Computed values

formula & space group & experiment & method & remark & result \\
\hline
rhombohedral Mo$_2$Co$_3$Cu & R-3m & - & r2SCAN meta-GGA & doubtful & Poisson's ratio (Hill average) 0.322; longitudinal speed of sound in a polycrystal 6.106 km/s; transverse speed of sound in a polycrystal 3.131 km/s; elastic Debye temperature 450.1 K \\
NbWSiP & Imm2 & - & DFT (PBEsol) & - & Poisson's ratio (Hill average) 0.274; longitudinal speed of sound in a polycrystal 6.332 km/s; transverse speed of sound in a polycrystal 3.535 km/s; elastic Debye temperature 473.3 K \\
monoclinic CoPt$_3$ & C2/m & - & DFT (PBEsol) & - & Poisson's ratio (Hill average) 0.325; longitudinal speed of sound in a polycrystal 4.650 km/s; transverse speed of sound in a polycrystal 2.366 km/s; elastic Debye temperature 326.8 K \\
SrYIr4 & F-43m & - & HSE06 hybrid DFT & - & Poisson's ratio (Hill average) 0.344; longitudinal speed of sound in a polycrystal 4.395 km/s; transverse speed of sound in a polycrystal 2.142 km/s; elastic Debye temperature 272.3 K \\
cubic CsKTe & F-43m & - & DFT (PBEsol) & - & Poisson's ratio (Hill average) 0.344; longitudinal speed of sound in a polycrystal 2.390 km/s; transverse speed of sound in a polycrystal 1.166 km/s; elastic Debye temperature 105.2 K \\
cubic Mg$_2$Pt$_6$C & Fm-3m & - & DFT (PBEsol) & - & Poisson's ratio (Hill average) 0.341; longitudinal speed of sound in a polycrystal 4.508 km/s; transverse speed of sound in a polycrystal 2.212 km/s; elastic Debye temperature 304.2 K \\
cubic Cr$_2$Rh & Fd-3m & - & DFT (PBEsol) & - & Poisson's ratio (Hill average) 0.305; longitudinal speed of sound in a polycrystal 6.792 km/s; transverse speed of sound in a polycrystal 3.596 km/s; elastic Debye temperature 523.3 K \\
cubic Ta$_3$PtN & Pm-3m & - & BEEF-vdW & - & Poisson's ratio (Hill average) 0.340; longitudinal speed of sound in a polycrystal 4.752 km/s; transverse speed of sound in a polycrystal 2.339 km/s; elastic Debye temperature 316.3 K \\
cubic V$_3$PdN & Pm-3m & - & DFT-LDA & - & Poisson's ratio (Hill average) 0.302; longitudinal speed of sound in a polycrystal 7.374 km/s; transverse speed of sound in a polycrystal 3.930 km/s; elastic Debye temperature 579.0 K \\
cubic BAs & F-43m & Poisson's ratio = 0.22 (cubic), Debye temperature = 800 K (zincblende) & PET-OMAD-S (machine-learned potential) & - & Poisson's ratio (Hill average) 0.183; longitudinal speed of sound in a polycrystal 7.289 km/s; transverse speed of sound in a polycrystal 4.542 km/s; elastic Debye temperature 623.8 K \\
vacancy-ordered double perovskite Rb$_2$WCl$_6$ & Fm-3m & - & DFT (PBEsol) & - & Poisson's ratio (Hill average) 0.278; longitudinal speed of sound in a polycrystal 2.523 km/s; transverse speed of sound in a polycrystal 1.399 km/s; elastic Debye temperature 155.6 K \\
LiAuTe & F-43m & - & DFT (PBEsol) & - & Poisson's ratio (Hill average) 0.359; longitudinal speed of sound in a polycrystal 3.255 km/s; transverse speed of sound in a polycrystal 1.528 km/s; elastic Debye temperature 183.0 K \\
Ag3BiSe4 & P-43m & - & DFT (PBEsol) & - & Poisson's ratio (Hill average) 0.425; longitudinal speed of sound in a polycrystal 3.203 km/s; transverse speed of sound in a polycrystal 1.155 km/s; elastic Debye temperature 129.7 K \\
orthorhombic Mo$_2$RuCu & Cmmm & - & DFT (PBEsol) & - & Poisson's ratio (Hill average) 0.317; longitudinal speed of sound in a polycrystal 6.251 km/s; transverse speed of sound in a polycrystal 3.237 km/s; elastic Debye temperature 449.2 K \\
Ba2HfMnO6 & Fm-3m & - & HISS & not the ground state & Poisson's ratio (Hill average) 0.229; longitudinal speed of sound in a polycrystal 6.775 km/s; transverse speed of sound in a polycrystal 4.018 km/s; elastic Debye temperature 566.0 K \\
Na3As & Pm-3m & - & WC & - & Poisson's ratio (Hill average) 0.301 \\